Relaxed structures from a DFT study of these cases:
- interstitial He in CoSi2 (Fm-3m)
- a neutral Co vacancy in CoSi2 (Fm-3m)
- He trapped at a vacancy of Co in CoSi2 (Fm-3m); He next to 8 Si and 5 Co
- a neutral Si vacancy in CoSi2 (Fm-3m)
- He trapped at a vacancy of Si in CoSi2 (Fm-3m); He next to 7 Si and 6 Co
- He migration by the interstitial mechanism in CoSi2 (Fm-3m); on the way He takes a site of Co and pushes that atom out

They can include metastable forms, forms that only their symmetry keeps from distorting, and reference structures, such as a clean host or a free molecule. Many lattices were held, and may come from another functional. Learned potentials proposed many of the starting structures, and made any amorphous part.

A supercell (64 Co, 1 He and 128 Si atoms), relaxed in r2SCAN:
193
Lattice="0 10.6274 10.6274 10.6274 0 10.6274 10.6274 10.6274 0" pbc="T T T"
Co 7.97 7.97 0
Si 1.307 1.305 1.306
Si 4.011 4.01 1.307
Si 6.646 6.645 1.33
Si 9.298 9.298 1.33
He 2.657 2.654 2.658
Co 7.971 5.314 2.657
Co 5.314 7.972 2.657
Co 10.627 7.969 2.657
Co 7.969 10.626 2.657
Si 4.012 1.306 4.011
Si 1.307 4.01 4.011
Si 4.008 4.007 4.008
Si 6.647 3.989 3.989
Si 3.989 6.647 3.989
Si 6.643 6.643 3.983
Si 9.3 6.643 3.987
Si 6.644 9.3 3.987
Si 9.295 9.295 3.983
Si 11.955 9.296 3.989
Si 11.931 11.929 4.008
Si 9.297 11.954 3.989
Co 7.972 2.657 5.314
Co 5.323 5.322 5.323
Co 10.627 5.314 5.314
Co 2.657 7.972 5.314
Co 7.97 7.97 5.314
Co 13.284 7.969 5.315
Co 5.314 10.627 5.314
Co 10.618 10.617 5.323
Co 7.969 13.284 5.315
Co 13.285 13.283 5.325
Si 6.646 1.33 6.646
Si 3.989 3.989 6.647
Si 6.643 3.983 6.643
Si 9.301 3.987 6.644
Si 1.331 6.646 6.646
Si 3.983 6.643 6.643
Si 6.648 6.648 6.648
Si 9.298 6.64 6.641
Si 11.957 6.643 6.644
Si 3.988 9.3 6.643
Si 6.641 9.297 6.64
Si 9.296 9.296 6.648
Si 11.955 9.295 6.643
Si 14.614 9.298 6.646
Si 6.644 11.957 6.644
Si 9.295 11.955 6.643
Si 11.955 11.954 6.648
Si 14.614 11.951 6.645
Si 9.299 14.613 6.646
Si 11.952 14.613 6.644
Co 7.971 -0.001 7.971
Co 5.315 2.657 7.972
Co 10.627 2.656 7.969
Co 2.657 5.314 7.972
Co 7.971 5.314 7.971
Co 13.284 5.314 7.969
Co 0 7.97 7.97
Co 5.314 7.97 7.971
Co 10.627 7.97 7.971
Co 15.941 7.97 7.971
Co 2.657 10.627 7.969
Co 7.97 10.627 7.97
Co 13.284 10.626 7.972
Co 5.314 13.284 7.969
Co 10.627 13.284 7.972
Co 7.97 15.941 7.971
Si 9.299 1.33 9.298
Si 6.644 3.987 9.301
Si 9.296 3.983 9.295
Si 11.955 3.989 9.297
Si 3.987 6.643 9.3
Si 6.641 6.64 9.297
Si 9.297 6.647 9.296
Si 11.955 6.643 9.295
Si 14.614 6.645 9.298
Si 1.331 9.298 9.298
Si 3.983 9.295 9.295
Si 6.648 9.296 9.296
Si 9.298 9.297 9.297
Si 11.957 9.3 9.301
Si 14.612 9.297 9.297
Si 17.271 9.3 9.301
Si 3.989 11.955 9.297
Si 6.643 11.955 9.295
Si 9.3 11.956 9.3
Si 11.955 11.954 9.298
Si 14.614 11.957 9.301
Si 17.268 11.954 9.297
Si 6.645 14.613 9.299
Si 9.297 14.611 9.297
Si 11.957 14.614 9.301
Si 14.611 14.611 9.298
Si 9.3 17.271 9.3
Si 11.954 17.268 9.297
Co 7.97 2.656 10.627
Co 5.314 5.314 10.627
Co 10.619 5.322 10.619
Co 2.657 7.969 10.627
Co 7.971 7.97 10.627
Co 13.284 7.972 10.627
Co 5.323 10.618 10.618
Co 10.627 10.627 10.627
Co 15.941 10.627 10.627
Co 7.972 13.284 10.626
Co 13.284 13.284 10.628
Co 10.627 15.941 10.627
Si 11.931 4.007 11.931
Si 4.007 11.93 11.93
Si 9.298 3.988 11.956
Si 6.644 6.643 11.957
Si 9.296 6.642 11.955
Si 11.956 6.647 11.956
Si 14.613 6.644 11.952
Si 3.99 9.296 11.955
Si 6.643 9.295 11.955
Si 9.301 9.3 11.957
Si 11.954 9.298 11.954
Si 14.614 9.301 11.957
Si 17.268 9.297 11.954
Si 6.647 11.955 11.955
Si 9.298 11.954 11.954
Si 11.957 11.957 11.957
Si 14.612 11.954 11.954
Si 17.27 11.957 11.957
Si 19.922 11.952 11.952
Si 6.644 14.613 11.952
Si 9.301 14.614 11.957
Si 11.954 14.611 11.954
Si 14.615 14.614 11.957
Si 17.267 14.611 11.954
Si 9.297 17.268 11.954
Si 11.958 17.27 11.957
Si 14.611 17.267 11.954
Si 11.953 19.921 11.952
Co 7.97 5.314 13.284
Co 13.285 5.323 13.285
Co 5.315 7.969 13.284
Co 10.627 7.972 13.284
Co 7.972 10.626 13.284
Co 13.284 10.628 13.284
Co 5.324 13.284 13.284
Co 10.628 13.284 13.284
Co 15.941 13.284 13.284
Co 21.245 13.283 13.285
Co 13.284 15.94 13.284
Co 13.286 21.243 13.285
Si 9.299 6.645 14.613
Si 11.953 6.644 14.613
Si 6.646 9.298 14.614
Si 9.297 9.297 14.612
Si 11.957 9.301 14.614
Si 14.611 9.298 14.611
Si 6.644 11.952 14.613
Si 9.302 11.957 14.614
Si 11.954 11.954 14.611
Si 14.615 11.957 14.614
Si 17.267 11.954 14.611
Si 9.298 14.611 14.611
Si 11.957 14.614 14.614
Si 14.612 14.611 14.611
Si 17.27 14.614 14.614
Si 19.922 14.613 14.613
Si 11.954 17.267 14.611
Si 14.614 17.27 14.614
Si 17.268 17.267 14.612
Si 14.614 19.921 14.614
Co 7.971 7.97 15.941
Co 10.627 10.627 15.941
Co 13.284 13.284 15.94
Co 15.941 15.941 15.941
Co 21.247 15.949 15.95
Co 15.951 21.246 15.95
Si 9.301 9.3 17.271
Si 11.954 9.297 17.268
Si 9.297 11.954 17.268
Si 11.957 11.957 17.27
Si 14.611 11.954 17.267
Si 11.954 14.611 17.267
Si 14.614 14.614 17.27
Si 17.268 14.612 17.268
Si 14.612 17.268 17.268
Si 17.271 17.271 17.271
Si 19.921 17.271 17.272
Si 17.273 19.92 17.272
Si 11.953 11.952 19.921
Si 14.613 14.613 19.921
Si 17.272 17.272 19.921
Si 19.921 19.92 19.921
Co 13.285 13.284 21.245
Co 15.949 15.949 21.246
Co 21.247 21.246 21.246

A supercell (63 Co, 1 He and 128 Si atoms), relaxed in r2SCAN:
192
Lattice="0 10.6274 10.6274 10.6274 0 10.6274 10.6274 10.6274 0" pbc="T T T"
Co 2.646 2.647 0.01
Co 5.313 5.314 0.001
Co 7.981 7.981 0.01
Si 1.322 1.323 1.305
Si 3.986 3.986 1.328
Si 6.644 6.644 1.328
Si 9.307 9.307 1.303
Co 5.313 2.657 2.66
Co 2.657 5.313 2.66
Co 7.971 5.316 2.659
Co 5.315 7.971 2.659
Si 3.975 1.319 3.973
Si 1.319 3.975 3.973
Si 3.985 3.986 3.985
Si 6.642 3.989 3.983
Si 3.988 6.643 3.983
Si 6.639 6.639 3.985
Si 9.312 6.655 3.973
Si 6.655 9.312 3.973
Si 9.294 9.295 3.991
Si 11.96 9.298 3.992
Si 9.297 11.961 3.992
Si 11.958 11.959 3.992
Co 5.309 0.001 5.31
Co 2.656 2.656 5.307
Co 7.963 2.665 5.311
Co 0 5.31 5.31
Co 5.314 5.314 5.313
Co 10.627 5.319 5.31
Co 2.665 7.963 5.311
Co 7.971 7.972 5.306
Co 5.318 10.628 5.31
Co 10.627 10.628 5.309
Si 6.645 1.322 6.649
Si 3.984 3.984 6.642
Si 6.636 3.989 6.64
Si 9.309 3.985 6.649
Si 1.321 6.646 6.649
Si 3.989 6.636 6.64
Si 6.646 6.646 6.641
Si 9.297 6.644 6.639
Si 11.958 6.647 6.642
Si 3.985 9.31 6.649
Si 6.644 9.297 6.639
Si 9.3 9.3 6.64
Si 11.955 9.297 6.638
Si 14.611 9.299 6.642
Si 6.646 11.959 6.642
Si 9.297 11.956 6.638
Si 11.958 11.959 6.641
Si 14.608 11.957 6.639
Si 9.299 14.612 6.642
Si 11.956 14.608 6.639
Co 10.628 2.64 8.007
Co 5.313 2.658 7.969
Co 2.658 5.314 7.969
Co 7.969 5.315 7.968
Co 13.285 5.314 7.969
Co 5.315 7.969 7.968
Co 10.627 7.973 7.969
Co 2.64 10.627 8.008
Co 7.972 10.628 7.969
Co 13.283 10.628 7.969
Co 18.614 10.628 8.007
Co 10.627 13.283 7.969
Co 10.628 18.614 8.007
Si 9.262 1.367 9.319
Si 6.645 3.985 9.306
Si 9.289 4.007 9.297
Si 11.966 4.008 9.301
Si 3.985 6.645 9.306
Si 6.642 6.642 9.298
Si 9.3 6.648 9.299
Si 11.956 6.646 9.294
Si 14.613 6.645 9.3
Si 1.367 9.262 9.32
Si 4.007 9.289 9.298
Si 6.647 9.3 9.299
Si 9.297 9.298 9.297
Si 11.958 9.3 9.3
Si 14.607 9.296 9.295
Si 17.248 9.291 9.3
Si 4.008 11.967 9.301
Si 6.645 11.956 9.294
Si 9.3 11.958 9.3
Si 11.955 11.955 9.297
Si 14.61 11.96 9.298
Si 17.247 11.963 9.298
Si 6.644 14.614 9.299
Si 9.296 14.607 9.294
Si 11.959 14.61 9.298
Si 14.611 14.611 9.298
Si 9.291 17.248 9.3
Si 11.963 17.247 9.298
Co 5.314 5.314 10.629
Co 10.628 5.319 10.629
Co 7.971 7.971 10.629
Co 13.284 7.971 10.628
Co 5.319 10.628 10.629
Co 10.627 10.628 10.627
Co 15.936 10.628 10.629
Co 7.97 13.285 10.628
Co 13.284 13.284 10.628
Co 18.609 13.274 10.638
Co 10.627 15.936 10.629
Co 13.275 18.608 10.639
Si 19.934 11.948 11.931
Si 11.947 19.935 11.93
Si 9.296 4.004 11.962
Si 11.961 4.003 11.959
Si 6.645 6.645 11.959
Si 9.296 6.644 11.958
Si 11.959 6.647 11.961
Si 14.61 6.642 11.956
Si 4.004 9.296 11.962
Si 6.643 9.296 11.958
Si 9.301 9.301 11.958
Si 11.954 9.298 11.954
Si 14.611 9.299 11.961
Si 17.251 9.292 11.958
Si 4.002 11.961 11.959
Si 6.646 11.96 11.961
Si 9.297 11.955 11.954
Si 11.957 11.957 11.957
Si 14.609 11.956 11.957
Si 17.253 11.963 11.961
Si 6.641 14.61 11.956
Si 9.299 14.612 11.961
Si 11.955 14.609 11.957
Si 14.613 14.613 11.958
Si 17.269 14.611 11.953
Si 9.292 17.252 11.958
Si 11.963 17.253 11.962
Si 14.611 17.269 11.953
Co 10.628 2.622 13.243
Co 2.621 10.628 13.243
Co 18.633 10.628 13.242
Co 10.627 18.633 13.242
Co 10.627 7.973 13.286
Co 7.972 10.628 13.286
Co 13.282 10.628 13.286
Co 10.627 13.283 13.285
Co 15.943 13.284 13.286
Co 13.284 15.943 13.287
Co 18.599 15.94 13.287
Co 15.939 18.599 13.287
Si 9.3 6.644 14.613
Si 11.955 6.64 14.61
Si 6.643 9.3 14.613
Si 9.295 9.296 14.611
Si 11.96 9.299 14.614
Si 14.612 9.298 14.61
Si 17.28 11.943 14.598
Si 6.64 11.956 14.61
Si 9.298 11.96 14.614
Si 11.956 11.957 14.612
Si 14.615 11.957 14.613
Si 9.298 14.613 14.61
Si 11.957 14.615 14.613
Si 14.614 14.614 14.608
Si 17.269 14.617 14.616
Si 19.937 14.6 14.598
Si 11.943 17.281 14.598
Si 14.616 17.269 14.616
Si 17.266 17.267 14.607
Si 14.6 19.937 14.598
Co 10.628 10.628 15.944
Co 13.293 13.293 15.938
Co 18.6 13.284 15.933
Co 15.941 15.941 15.941
Co 13.283 18.6 15.933
Co 18.589 18.59 15.938
Si 9.272 9.272 17.24
Si 11.982 9.27 17.24
Si 9.27 11.982 17.24
Si 11.986 11.985 17.242
Si 14.61 11.946 17.275
Si 11.946 14.611 17.274
Si 14.619 14.619 17.27
Si 17.271 14.608 17.266
Si 14.608 17.271 17.266
Si 17.267 17.267 17.27
Si 19.933 17.271 17.275
Si 17.27 19.934 17.274
He 10.627 10.626 18.618
Co 15.941 13.286 18.596
Co 18.596 15.941 18.595
Co 15.94 18.597 18.595
Si 11.994 11.994 19.946
Si 14.61 14.61 19.93
Si 17.27 17.27 19.931
Si 19.886 19.886 19.944

A supercell (64 Co, 1 He and 127 Si atoms), relaxed in r2SCAN:
192
Lattice="0 10.6274 10.6274 10.6274 0 10.6274 10.6274 10.6274 0" pbc="T T T"
Co 2.597 2.599 0.044
Co 8 8.001 0.003
Co 0.094 0.095 0.096
Si 4 4.001 1.315
Si 6.649 6.65 1.315
Si 9.324 9.325 1.343
Co 2.597 0.043 2.599
Co 0.043 2.598 2.599
He 2.61 2.611 2.611
Co 10.619 7.956 2.665
Co 7.955 10.62 2.665
Si 3.999 1.314 4.001
Si 1.314 4 4.001
Si 3.998 3.999 4
Si 6.647 3.989 3.99
Si 3.989 6.648 3.99
Si 6.637 6.637 3.978
Si 9.293 6.637 3.992
Si 6.636 9.293 3.992
Si 9.287 9.287 3.988
Si 11.946 9.306 3.98
Si 9.306 11.946 3.98
Si 11.917 11.917 4.057
Co 5.317 5.317 5.318
Co 10.63 5.314 5.315
Co 7.961 7.961 5.317
Co 13.285 7.985 5.299
Co 5.314 10.63 5.315
Co 10.601 10.602 5.341
Co 7.985 13.286 5.299
Co 13.285 13.284 5.33
Si 3.989 3.99 6.648
Si 6.637 3.977 6.638
Si 9.293 3.991 6.637
Si 3.977 6.638 6.638
Si 6.639 6.64 6.641
Si 9.299 6.638 6.639
Si 11.969 6.642 6.643
Si 3.991 9.293 6.637
Si 6.638 9.3 6.639
Si 11.957 9.291 6.647
Si 14.614 9.298 6.643
Si 14.613 11.949 6.645
Si 6.642 11.969 6.643
Si 9.291 11.957 6.647
Si 11.951 11.951 6.648
Si 9.298 14.614 6.643
Si 11.949 14.613 6.645
Si 6.649 1.314 6.65
Si 1.314 6.65 6.651
Si 9.283 9.284 6.654
Co 8 0.003 8.001
Co 10.62 2.665 7.957
Co 7.961 5.316 7.963
Co 13.285 5.298 7.987
Co 0.002 8.001 8.001
Co 5.316 7.962 7.963
Co 10.629 7.967 7.968
Co 15.944 7.973 7.973
Co 2.664 10.62 7.957
Co 7.967 10.63 7.968
Co 13.283 10.624 7.973
Co 5.297 13.286 7.986
Co 10.624 13.284 7.973
Co 15.941 13.278 7.97
Co 7.972 15.945 7.973
Co 13.277 15.941 7.97
Si 9.325 1.342 9.326
Si 6.636 3.991 9.294
Si 9.287 3.987 9.288
Si 11.947 3.979 9.308
Si 3.99 6.636 9.294
Si 6.638 6.638 9.3
Si 11.957 6.647 9.292
Si 14.614 6.643 9.299
Si 9.284 6.653 9.285
Si 1.341 9.325 9.326
Si 3.987 9.287 9.288
Si 6.652 9.284 9.285
Si 9.294 9.294 9.295
Si 11.957 9.299 9.3
Si 14.614 9.297 9.297
Si 17.278 9.304 9.304
Si 3.979 11.947 9.307
Si 6.646 11.958 9.292
Si 9.299 11.957 9.3
Si 11.953 11.953 9.3
Si 14.614 11.955 9.302
Si 17.266 11.953 9.297
Si 6.642 14.615 9.299
Si 9.296 14.614 9.297
Si 11.954 14.615 9.302
Si 14.612 14.612 9.295
Si 9.303 17.278 9.305
Si 11.952 17.266 9.297
Co 7.956 2.665 10.621
Co 10.602 5.34 10.604
Co 2.664 7.956 10.621
Co 7.967 7.968 10.631
Co 13.284 7.973 10.625
Co 5.34 10.603 10.604
Co 10.624 10.624 10.625
Co 15.941 10.627 10.627
Co 7.972 13.284 10.625
Co 13.284 13.285 10.626
Co 10.626 15.942 10.627
Co 15.941 15.942 10.631
Si 9.306 3.979 11.948
Si 11.918 4.056 11.919
Si 3.978 9.307 11.948
Si 4.056 11.919 11.92
Si 6.642 6.642 11.97
Si 9.291 6.647 11.959
Si 11.952 6.648 11.953
Si 14.613 6.645 11.95
Si 6.646 9.291 11.959
Si 9.299 9.299 11.958
Si 11.953 9.299 11.954
Si 14.614 9.301 11.955
Si 17.265 9.297 11.953
Si 6.648 11.952 11.953
Si 9.299 11.953 11.954
Si 11.956 11.956 11.957
Si 14.61 11.951 11.952
Si 17.269 11.957 11.958
Si 19.882 11.96 11.961
Si 6.644 14.614 11.95
Si 9.301 14.615 11.955
Si 11.951 14.611 11.952
Si 14.614 14.614 11.958
Si 17.264 14.613 11.957
Si 9.296 17.266 11.953
Si 11.957 17.27 11.958
Si 14.613 17.264 11.957
Si 11.96 19.883 11.961
Co 13.285 5.329 13.285
Co 10.624 7.973 13.285
Co 15.941 7.969 13.278
Co 7.972 10.625 13.285
Co 13.284 10.625 13.285
Co 5.329 13.285 13.287
Co 10.625 13.285 13.286
Co 15.938 13.284 13.285
Co 7.969 15.942 13.278
Co 13.284 15.938 13.285
Co 18.613 15.925 13.286
Co 15.925 18.613 13.286
Si 9.298 6.643 14.615
Si 11.949 6.645 14.614
Si 6.642 9.298 14.615
Si 9.296 9.297 14.615
Si 11.954 9.302 14.615
Si 14.612 9.294 14.613
Si 6.644 11.949 14.614
Si 9.301 11.955 14.615
Si 11.951 11.951 14.611
Si 14.614 11.957 14.615
Si 17.264 11.957 14.614
Si 9.294 14.612 14.613
Si 11.957 14.614 14.615
Si 14.611 14.612 14.612
Si 17.273 14.613 14.613
Si 19.963 14.572 14.573
Si 11.956 17.264 14.614
Si 14.612 17.273 14.613
Si 17.27 17.27 14.607
Si 14.572 19.964 14.573
Co 7.972 7.973 15.945
Co 13.277 7.969 15.942
Co 10.626 10.627 15.943
Co 7.969 13.278 15.942
Co 13.284 13.284 15.939
Co 15.941 15.941 15.942
Co 21.245 15.935 15.936
Co 15.935 21.245 15.936
Si 9.303 9.304 17.279
Si 11.952 9.297 17.267
Si 9.296 11.952 17.267
Si 11.957 11.958 17.27
Si 14.613 11.957 17.265
Si 11.956 14.613 17.265
Si 14.612 14.613 17.274
Si 17.27 14.606 17.271
Si 14.605 17.27 17.271
Si 17.27 17.271 17.271
Si 19.935 17.279 17.279
Si 17.278 19.935 17.279
Si 11.96 11.96 19.884
Si 17.278 17.279 19.936
Si 14.572 14.572 19.965
Si 19.989 19.989 19.99
Co 15.935 15.935 21.246
